{"compound": "Ni/h-BN free-standing monolayer with a pentagon-heptagon grain boundary, tilt angle 21.8°, homoelemental N-N bonds (one Ni atom)", "system": "as adsorbed, bottom-side approach", "method": "r2SCAN+rVV10", "Bader charge on the Ni atom [e]": 0.69, "site-projected moment of Ni (Hirshfeld scheme) [Bohr magnetons]": 0.00, "net spin moment [Bohr magnetons]": 0, "d_min(Ni–N) [Å]": 1.73}
{"compound": "oxygen-deficient Al-doped rutile TiO2 (2 Ti-site Al and 1 O vacancy in 16 f.u.)", "system": "lowest arrangement found, (110) film at -2% biaxial strain, space group Fmm2, the ideal rutile cell's axes a ≤ b, single domain at 0 K and fixed strain", "method": "LDA", "remark": "the same calculation in r2SCAN+rVV10 missed its lab check; the rutile cell can't hold a distortion that may lower it; for one orientation of the dopants; the field probably drives it into or near another form; the cell is polar, so this may be a frozen ferroelectric's response; undoped rutile TiO2 comes out much too soft", "secant permittivity along the film normal between ±1 MV/cm": 163, "field-induced polarization perpendicular to the film at 1 MV/cm, for the stiffer field polarity [μC cm⁻²]": 4.10, "volumetric energy storage density (ESD) at 1 MV/cm across the film thickness in the stiffer bias polarity [J/cm³]": 1.92}
{"compound": "cubic niobium carbide (NbC)", "space_group": "Fm-3m", "system": "vacancy-assisted Al migration, occupying the C lattice site, associated with a missing C atom", "method": "RPBE on r2SCAN geometries", "remark": "not checked against measurements; the ideal crystal is unstable in this method", "Eb(solute–vacancy), with Eb > 0 for attraction [eV]": -0.08}
{"compound": "dissociative ionization of gaseous GeHFCl into GeHF + Cl⁺ + 2 e⁻ by electron impact", "method": "ωB97M-V//ωB97X-D3(BJ)", "remark": "not checked against measurements", "minimum energy thermochemically required for the reaction at 0 K [eV]": 15.50}